First-principles data

compound	symmetry	method	mass that the first step gives off as I [%]
Br2IRbSn	P4/mbm	r2SCAN+rVV10	14.8
TlBiI4	P2/c	r2SCAN+rVV10	27.6